DFT results

optB88-vdW//rev-vdW-DF2 run on loss of one H atom from adsorbed RuH(PF3)4 to the surface, forming Ru(PF3)4* and H*, on Al-terminated RuAl(100) (remark: the same calculation in rev-vdW-DF2 missed its lab check; only an estimate, as no saddle converged) finished: barrier height from the adsorbed reactant to the transition state = 0.03 eV
PBEsol ΔSCF on r²SCAN+rVV10 geometries run on Mo(110) surface with a 1/2 ML (2×1) oxygen overlayer in threefold sites, C atom (in CH3O; bonded to 3 H and O) of the adsorbed product of the step MeOH → OMe* + H* (MeOH dissociates at a bond to H), 0.89 nm⁻² coverage (remark: not checked against measurements; the product may have lower forms) finished: core-level C 1s binding-energy shift (relative to C bonded to 3 H and O in gaseous MeOH, after adding the adsorbate-free surface's work function) = -1.42 eV
scalar-relativistic ωB97M-V run on isolated system of one neutral neon atom and one neutral gold atom, lowest electronic state found, classical scattering, repulsive part of the potential, vs. center-of-mass energy (remark: not checked against measurements) finished: σ_MT(E = 100 eV) = 3.55 Å², σ_MT(E = 300 eV) = 2.15 Å², σ_MT(E = 1000 eV) = 1.11 Å², σ_MT(E = 3000 eV) = 0.549 Å²
r2SCAN run on amorphous indium-gallium oxide (3:1 In:Ga), In atom (bonded to 5 O; to 6 O without the defect; 2.26 Å from the defect) at an O vacancy (charge +2; the missing O was bonded to 3 In; nearest metals In at 2.3 Å, In at 2.4 Å, In at 2.5 Å, In at 2.8 Å and Ga at 3.7 Å) (remark: such values missed their lab check, which had only other elements; a learned potential made the glass) finished: ¹¹⁵In nuclear quadrupole coupling constant (C_Q) = 251 MHz, asymmetry parameter of the nuclear quadrupole interaction = 0.35
LDA run on Ni at the Σ5 (310)[001] symmetric tilt grain boundary in fcc Rh, sitting substitutionally on Rh positions, solute excess counted as 4.38 solute atoms per nm² (remark: the functionals differ on the solute's moment) finished: Ni solute magnetic moment = 0.00 Bohr magnetons
a collision-limit estimate on PBE0-D3(BJ) run on gas-phase reaction B(OH)2 → B(OH) + OH (remark: not checked against measurements) finished: upper bound on log10(k∞/s⁻¹) at 200 °C = -29.6, upper bound on log10(k∞/s⁻¹) at 300 °C = -21.3, upper bound on log10(k∞/s⁻¹) at 400 °C = -15.5
transition-state theory on r²SCAN+rVV10 run on bare TiN(100), reaction Ru(tmm)(CO)3 → Ru(tmm)(CO)2* + CO* (Ru(tmm)(CO)3 = tricarbonyl(trimethylenemethane)ruthenium) at a full inhibitor layer of 1-hexyne (bound by BuCCH → C6H9* + ½ H2; 5.6 per nm²), 1.78 nm² cell, gas at 10 Pa (remark: not checked against measurements; a higher saddle may lie on the way; a spectator ligand has slipped on or left its metal; an unconfirmed saddle; the inhibitors move aside, over an unknown barrier; with estimated vibrations) finished: decadic logarithm of the reverse reaction rate constant, k in s⁻¹, at 250 °C = 1.6
transition-state theory on optB88-vdW//r²SCAN+rVV10 run on amorphous Al2O3 with 7.2 OH per nm², reaction [C2H3O2]* + Ru(tmm)(CO)3 → [C2H3O2]Ru(tmm)(CO)2* + CO (Ru(tmm)(CO)3 = tricarbonyl(trimethylenemethane)ruthenium) at a full inhibitor layer of acetic acid (bound by AcOH + OH* → C2H3O2* + H2O; 5.4 per nm²), less one molecule per cell,, 1.11 nm² cell, gas at 10 Pa (remark: not checked against measurements; an unconfirmed saddle; one patch of a glass that a learned potential made; the reference layer relaxed to a lower form; the slab has a lower form; with estimated vibrations) finished: k_B T² d ln k/dT for the reaction from the adsorbed state at 250 °C = 1.83 eV, log10[k(250 °C)/s⁻¹] for the adsorbed precursor state reacting = -5.7, decadic logarithm of the reverse reaction rate constant, k in s⁻¹, at 250 °C = 5.7, log10 of the reactive sticking probability at 250 °C = -16.9
transition-state theory on r²SCAN-D4//PBE0-D3(BJ) run on gas-phase reaction SiH2(NMe2)2 → SiH(NMe2) + HNMe2 (remark: not checked against measurements) finished: log10 k_uni (s⁻¹) in the high-pressure limit at 200 °C = -15.9, log10 k_uni (s⁻¹) in the high-pressure limit at 300 °C = -10.7, log10 k_uni (s⁻¹) in the high-pressure limit at 400 °C = -7.1
r²SCAN ΔSCF on r²SCAN+rVV10 geometries run on Si(100)-(2×1):H with H–Si–Si–H dimers, N atom (in C2H6N; bonded to 2 C, and to Si of the surface) of reacted Sn(NMe2)4 (split into C6H18N3Sn (on Si) and C2H6N (on Si)), 0.85 nm⁻² coverage (remark: not checked against measurements; other products may be lower) finished: N 1s core-level shift (CLS) referenced to N with 2 C and one Sn as bonded neighbors in the isolated Sn(NMe2)4 molecule = -0.58 eV, initial-state contribution to ΔE_B(N 1s), referenced to the N site with one Sn and 2 C neighbors in Sn[N(CH3)2]4(g) = 0.62 eV, final-state (screening) part of the N 1s shift (relative to N bonded to 2 C and Sn in gaseous Sn(NMe2)4) = -1.20 eV
ωB97M-V//ωB97X-D3(BJ) run on reaction SiH3(SH)⁺(g) → SiH3⁺(g) + SH(g) (remark: not checked against measurements) finished: D(0 K) = 2.08 eV
HSE06 run on Si dangling bond (back-bonded to two Ge and one O) near the HfO2/SiO2/Si0.75Ge0.25(001) interface with Si0.75Ge0.25 strained to Si, 0.4 Å into the Si0.75Ge0.25 from interface 4, the lower (001) face of Si0.75Ge0.25 against SiO2, total charge 0, reaction: among the atoms of Si-H + HCl, a step that breaks Si-H, O-H and Hf-Cl and forms Si-Cl and H-H (remark: one path at one site in one model; the products have a lower arrangement; not checked against measurements) finished: final-state energy E_FS measured from the neutral passivated site and gas-phase HCl at infinite separation = -0.22 eV
optB88-vdW//r²SCAN+rVV10 run on pristine Ru(0001), reaction [C5H14NSi]* + Ru(dmpd)2 → dmpd* + [C5H14NSi]Ru(dmpd)* (Ru(dmpd)2 = bis(2,4-dimethylpentadienyl)ruthenium) at a full inhibitor layer of (dimethylamino)trimethylsilane (bound by SiMe3(NMe2) → SiC5H14N* + ½ H2; 1.9 per nm²), 1.57 nm² supercell (remark: not checked against measurements; from a constrained structure, not a true saddle) finished: TS energy relative to separated reactants = 2.86 eV, barrier height measured from the adsorbed state = 3.49 eV
PBEsol run on LuAg4 (I4/m, tetragonal), geometry optimized at the r²SCAN level finished: (ρ₀λ)_a, constant mean free path = 16.5 ×10⁻¹⁶ Ω m², ρλ along the c axis at constant λ = 13.9 ×10⁻¹⁶ Ω m², product of bulk resistivity and electron mean free path ρ_0λ (constant λ, conductivity averaged over directions) = 15.5 ×10⁻¹⁶ Ω m²
ωB97M-V//ωB97X-D3(BJ) run on gaseous In(dmae), name: (2-dimethylaminoethoxo)indium finished: In 5s AO contribution to the ionized MO (vertical ionization) = 39 %, O 2p AO contribution to the ionized MO (vertical ionization) = 25 %, In 5p AO contribution to the ionized MO (vertical ionization) = 16 %, N 2p AO contribution to the ionized MO (vertical ionization) = 6 %, C 2p AO contribution to the ionized MO (vertical ionization) = 5 %, r.m.s. radius of the orbital that loses an electron on vertical ionisation = 2.1 Å
DD-PBE0 on HSE06 geometries run on Si2N2O (Cmc21), vacancy of N, charge 0, spin 1/2, about C1 symmetry, nucleus: Si with 1 O at 1.65 Å and 2 N at 1.77 Å, 2.77 Å from the atom with the most spin (remark: a lower, rearranged state exists; the state is in doubt; the isotropic part lacks core polarization) finished: Fermi-contact hyperfine coupling a for silicon-29 = 64.9 MHz, ²⁹Si anisotropic hyperfine parameter b (with A∥ = a + 2b) = -8.72 MHz
ωB97M-V//PBE0-D3(BJ) run on the gas-phase reaction Al(CH3)ClF → AlCl + CH3F (remark: this method missed its lab check on main-group barriers; the program warned about an electronic state) finished: activation enthalpy at 298 K (one step) = 434.0 kJ mol⁻¹
transition-state theory on rev-vdW-DF2//r²SCAN+rVV10 run on w-CoO(0001) with a bridging OH density of 5.7 × 10¹⁴ cm⁻² (Co native oxide model), reaction [C5H7O2]* + HfCl4 → Cl* + [C5H7O2]HfCl3* at a full inhibitor layer of acetylacetone (enol) (bound by Hacac + OH* → C5H7O2* + H2O; 2.8 per nm²), A = 1.40 nm², P = 10 Pa (remark: not checked against measurements; from a constrained structure, not a true saddle; other bonds change too; this method nearly closes the oxide's gap; with estimated vibrations) finished: common logarithm of the net per-site reaction rate in s⁻¹ at 150 °C, competition from other reactions ignored = 4.1, common logarithm of the net per-site reaction rate in s⁻¹ at 250 °C, competition from other reactions ignored = 4.1, common logarithm of the net per-site reaction rate in s⁻¹ at 350 °C, competition from other reactions ignored = 3.9
r2SCAN run on 4H-SiC, palladium-for-silicon substitution, minimum-energy configuration at every charge state (remark: not checked against measurements) finished: algebraically smallest eigenvalue of P_ij, the elastic dipole tensor, in the -1 charge state with E_F at the valence-band edge (positive if the crystal expands) = 8.9 eV, second-largest principal value of the elastic dipole tensor P_ij at q = -1 with the Fermi level at the valence band edge (positive sign for expansion) = 8.9 eV, P_1 in the -1 charge state for E_F = E_v (elastic dipole principal values ordered P_1 ≥ P_2 ≥ P_3, positive for dilatation of the crystal) = 13.8 eV
r²SCAN with a full core hole run on amorphous In2O3, O atom (neighbours In at 2.11 Å (which has 5 O), In at 2.12 Å (6 O), In at 2.13 Å (6 O), In at 2.34 Å (6 O)), defect-free, quenched sample 3, 1 eV broadening, energy scale calibrated to ZnO's measured peak (remark: not checked against measurements; a learned potential made the glass) finished: O K-edge XANES peak height (absolute cross section, peak 1 of 4) = 1.24 Mb, peak absorption cross section at the oxygen K edge (2nd peak out of 4) = 0.80 Mb, oxygen K-edge X-ray absorption cross section at peak 3 of 4 = 0.83 Mb, oxygen K-edge X-ray absorption cross section at peak 4 of 4 = 0.29 Mb
LAK on r²SCAN geometries run on amorphous In-Ga oxide (In:Ga = 2:1), O atom (bonded to 2 In and 1 Ga; 2.69 Å from the defect) at interstitial H (charge -1; as H on metal; nearest metals Ga at 1.8 Å, In at 1.8 Å, In at 2.9 Å, Ga at 3.0 Å and Ga at 3.3 Å) (remark: such values missed their lab check; a learned potential made the glass; usually not the lowest form at this charge) finished: electric quadrupole coupling constant C_Q of the O-17 nucleus = 4.49 MHz
ωB97X-D3(BJ) run on gaseous FeH⁺, quintet, cation of: iron monohydride finished: q_Hirshfeld(Fe) = 1.01 e, q_Hirshfeld(H) = -0.01 e, Hirshfeld spin density on Fe = 3.91, Hirshfeld spin density on H = 0.09
r²SCAN on r²SCAN+rVV10 geometries run on hydroxylated monoclinic HfO2(-111) surface (2.3 terminal OH/nm², 2.3 bridging OH/nm²), surface Hf atom (bonded to 6 O, and to O of the adsorbate; 1.6 Å below the adsorbate-free surface's top heavy atom; one of 2 alike) beside intact adsorbed Si(OEt)4, 0.76 nm⁻² coverage finished: Bader charge on Hf in the ground state = 2.66 e, Bader charge on Hf in the core-hole state, including the charge of the hole = 2.81 e, initial-state Hf 4f7/2 CLS range over like atoms (max − min) = 0.13 eV
ωB97M-V//ωB97X-D3(BJ) run on the gas-phase ion-pair formation e⁻ + Mg(NH2)(OtBu) → Mg(NH2)⁻ + OtBu⁺ (rearranged) + e⁻ (remark: not checked against measurements) finished: 0 K thermochemical threshold energy = 8.98 eV